With mBEEF, we obtain for GaAl2P2As (I-4m2) (+3% biaxial strain in the (001) plane) a V/N of 21.8 Å3/atom.

Calculations on GaAl3N3As (#156) with PBEsol yield a V/N of 13.1 Å3/atom.

Calculations on Mg4CuSi (#97) with HSE06 yield a V/N of 18.7 Å3/atom.

With PBEsol, we obtain for PbCdSe2 (#166) (+2% uniaxial strain along [0001]) a V/N of 25.4 Å3/atom.

With PET-MAD-S 1.6 (machine-learned potential), we obtain for Fr2LuAgBr6 (#225) (-0.75% uniaxial strain along [110]) a V/N of 35.1 Å3/atom.

Calculations on Ti2Pt2SnSi (R3m) with revTPSS yield a V/N of 18.1 Å3/atom.

Calculations on AlSiO3 (#162) with r2SCAN+D3(BJ)-ATM yield a V/N of 11.2 Å3/atom.

With r2SCAN, we obtain for NbGe2 (P6222) a V/N of 16.2 Å3/atom.

With vdW-DF3-opt1, we obtain for SnGe (#164) a V/N of 28.5 Å3/atom.

Calculations on IrNiCu (#156) with r2SCAN yield a V/N of 12.4 Å3/atom.

With SCAN+rVV10, we obtain for CaIrPtO6 (#149) a V/N of 12.8 Å3/atom.

With PBEsol, we obtain for InAl4P5 (Imm2) a V/N of 21.3 Å3/atom.